Simulation summary

[r2SCAN meta-GGA] near-interfacial V_O defect containing 2 added H atoms, a-HfO2 on a-SiO2, at a depth of 0.3 Å in amorphous HfO2 from interface 1 (remark: one site in one model; the same calculation in HSE06 missed its lab check): Fermi level above the amorphous HfO2 VBM at which charge states +2 and 0 have equal formation energy = 2.06 eV